{"formula": "Sc3GaAlN5", "sg": "Cm, No. 8", "xc": "DFT-PBE", "remark": "doubtful: it includes the strain energy of another functional's geometry", "E_f [eV per atom]": -1.33}
{"formula": "YLuO3", "sg": "R3c", "xc": "HSE06@PBE", "calculated E_g [eV]": 6.38}
{"formula": "W2Mo(001) slab", "sg": "I4/mmm, No. 139", "case": "thickness t = 4.7 Å", "xc": "DFT (r2SCAN)", "remark": "doubtful: it includes the strain energy of another functional's geometry", "surface energy σ [J/m2]": 4.54}
{"formula": "α-cristobalite silica(001) slab", "case": "thickness t = 10.6 Å", "xc": "DFT-PBE", "VBM depth below vacuum [eV]": 8.11, "experiment": "SiO2 (amorphous): ionisation energy = 9.4 eV"}
{"formula": "ZrTi3Si4", "sg": "Pm, No. 6", "case": "vanadium dopant on a Ti site (site 3 of 3), V doping level: 8.33%", "xc": "DFT-PBE", "cell length a [Å]": 5.090, "lattice constant b [Å]": 3.680, "cell length c [Å]": 6.655, "doped-site bond distance d_avg, averaged over the 7 nearest neighbours [Å]": 2.664, "per-atom volume change ΔV/V_0 [%]": -0.667}
{"formula": "lithium fluoride (LiF)", "sg": "Fm-3m, No. 225", "case": "(110) surface plane, thickness t = 15.6 Å", "xc": "DFT-PBEsol", "E_vac − E_CBM [eV]": 0.95, "experiment": "LiF (Fm-3m): electron affinity = 1 eV (nanostructure, 15 nm nanocrystalline film on Si(001), not epitaxial, (e)"}
{"formula": "GaBN2(11-20) slab", "sg": "P3m1, No. 156", "case": "thickness t = 8.6 Å", "xc": "DFT-PBEsol", "surface energy σ [J/m2]": 0.63}
{"formula": "TaMo", "case": "(100)-cut slab, roughly 10 Å in thickness, outermost Ta sites occupied by Nb", "xc": "DFT-PBE", "N(E) within ~0.2 eV of E_F [states/eV per atom]": 1.329}
{"formula": "HgZn2S2Se", "sg": "P3m1, No. 156", "xc": "MACE-MPA-0+D3(BJ) (machine-learned potential)", "elastic constant C44 [GPa]": 8.49, "Poisson's ratio ν_H in the Hill approximation": 0.392}
{"formula": "2H-MoSe2", "sg": "P63/mmc", "case": "W substituting for Mo, 1 in 8", "xc": "vdW-DF-C09", "remark": "doubtful: it includes the strain energy of another functional's geometry", "substitution energy [eV]": 0.45}
{"formula": "InGaAl4N6", "sg": "P3m1", "case": "neutral N vacancy (site 1 of 6), 36-atom cell", "xc": "DFT-PBE", "remark": "doubtful", "cell spin magnetic moment [μ_B]": 0.986}
{"formula": "MoWSi4", "sg": "P4/nmm", "xc": "PET-MAD-S 1.6 (machine-learned potential)", "lowest q = 0 optical phonon frequency ν_opt (minus sign if imaginary) [cm-1]": 96.35}
{"formula": "SnPtS4", "sg": "P2/m, No. 10", "case": "2D form, number of layers: 2", "xc": "PBE+D3(BJ)", "electron effective mass [m0]": 0.73}
{"formula": "In5GaN6", "sg": "P3m1, No. 156", "case": "neutral In-site vacancy (site 2 of 5), simulation box of 36 atoms", "xc": "PBE+D3", "cell spin magnetic moment [μ_B]": 3, "largest single-site spin moment (m_max) [μ_B]": 0.779}
{"formula": "Sr2FeH6", "sg": "Fm-3m", "case": "neutral Fe vacancy, 36-atom cell, from the pure elements", "xc": "PET-OMat-S+D3(BJ) (machine-learned potential)", "defect formation enthalpy ΔH_f [eV]": 3.72}
{"formula": "In3GaAs4(010) slab", "sg": "Cm, No. 8", "case": "thickness t = 10.6 Å", "xc": "DFT-PBEsol", "average nearest-neighbor distance [Å]": 2.535, "slab thickness d between the centres of the outermost atoms [Å]": 9.120, "smallest interatomic separation [Å]": 2.429}
{"formula": "SnGe2Se2Te", "sg": "P3m1, No. 156", "case": "Ga dopant on a Sn site, site fraction 1/4", "xc": "DFT-PBEsol", "substitution energy [eV]": 0.23}
{"formula": "BiSbTe3", "sg": "P2/m, No. 10", "case": "2D form, number of layers: 2", "xc": "DFT (LDA)", "E_vac − E_CBM [eV]": 4.42}
{"formula": "Hf3S5Se", "sg": "Cm, No. 8", "case": "2D form, 1-layer slab", "xc": "PBE+D3(BJ)", "hole effective mass m_h* harmonically averaged over directions [m0]": 0.230}
{"formula": "TiPtGe2(010) slab", "sg": "Pmc21, No. 26", "case": "thickness t = 12.9 Å", "xc": "DFT-PBE", "electron work function [eV]": 4.82}
{"formula": "L12 TaIr3(111) slab", "sg": "Pm-3m, No. 221", "case": "thickness t = 4.5 Å", "xc": "DFT (r2SCAN)", "remark": "doubtful: it includes the strain energy of another functional's geometry", "surface energy σ [J/m2]": 2.73}
{"formula": "WMoC", "sg": "P3m1", "case": "(11-20) surface, 4.6 Å film", "xc": "DFT-PBEsol", "electron work function [eV]": 4.17}
{"formula": "Pb2SSe(11-20) slab", "sg": "R-3m, No. 166", "case": "thickness t = 4.3 Å", "xc": "DFT-PBE", "E_vac − E_CBM [eV]": 3.16}
{"formula": "tantalum nitride (TaN)", "case": "(10-10)-cut slab, around 8 Å in thickness", "xc": "WC", "electron work function [eV]": 3.99}
{"formula": "InGa2Al2Sb5", "sg": "Imm2", "case": "(100) surface, 6.7 Å film", "xc": "PBE+D3", "calculated smallest valence-to-conduction band gap at the same k-point [eV]": 0.417}
{"formula": "Hf2GeSiO8", "sg": "I-4, No. 82", "case": "neutral O-site vacancy (next to 1 Ge), 24-atom cell, chemical potentials of the pure elements", "xc": "SevenNet-l3i5 (machine-learned potential)", "defect formation enthalpy ΔH_f [eV]": 3.82}
{"formula": "SnBiSbTe4", "sg": "R3m", "xc": "optB88-vdW", "volume per atom [Å^3/atom]": 34.1}
{"formula": "nickel (Ni)", "case": "(0001)-cut slab, roughly 8 Å in thickness, outermost Ni sites occupied by Cu", "xc": "DFT (LDA)", "N(E) within ~0.2 eV of E_F [states/eV per atom]": 1.190, "DOS spin polarization near E_F [%]": -56.16, "largest single-site spin moment (m_max) [μ_B]": 0.366}
{"formula": "NbW2CrP2", "sg": "P4mm", "case": "neutral Cr-on-Nb antisite, 24-atom cell", "xc": "DFT-PBE", "N(E) within ~0.4 eV of E_F [states/eV per atom]": 0.614}
{"formula": "CsPbICl2", "sg": "P4/mmm, No. 123", "xc": "rSCAN", "electron effective mass [m0]": 0.19}
{"formula": "WMoGeSi3", "sg": "Amm2, No. 38", "xc": "PET-MAD-S 1.6 (machine-learned potential)", "remark": "without LO-TO splitting", "highest Γ-point phonon frequency [cm-1]": 412}
{"formula": "TiSnS4", "sg": "C2/m, No. 12", "case": "2D form, 1-layer slab", "xc": "DFT (LDA)", "remark": "doubtful", "electron work function [eV]": 6.51}